{"compound": "bare Pt(111) slab", "system": "surface Pt atom (bonded to 9 Pt, and to Si of the adsorbate; 0.1 Å above the adsorbate-free surface's top heavy atom; one of 2 alike) beside reacted SiH3(NiPr2) (split into C6H14NSi (on Pt) and 3 × H (on Pt)), coverage 0.94 per nm²", "method": "r2SCAN on r2SCAN+rVV10 geometries", "remark": "other products may be lower", "ground-state QTAIM charge of Pt [e]": -0.47, "Bader charge of Pt with the core hole (hole charge included) [e]": -0.33, "range (max − min) of Pt 4f7/2 shifts over like atoms in the initial-state approximation [eV]": 0.12}